First-principles data

OH adlayer on the Si-terminated NiSi2(111) surface, 1.15 nm² surface supercell by rev-vdW-DF2 (remark: not checked against measurements) → mean formation energy per adsorbate (0.9 per nm², against H2O(g) and H2(g)) -1.13 eV, mean formation energy per adsorbate (3.5 per nm², against H2O(g) and H2(g)) -1.13 eV, mean formation energy per adsorbate (5.2 per nm², against H2O(g) and H2(g)) -1.08 eV, mean formation energy per adsorbate (7.8 per nm², against H2O(g) and H2(g)) -1.04 eV